DFT results

Crystal & Space group & Method & Theoretical E$_{g}$ [eV] \\
\hline
K$_{2}$PdTe$_{2}$ & Immm, #71 & DD-RSH-CAM with spin-orbit coupling & 1.11 \\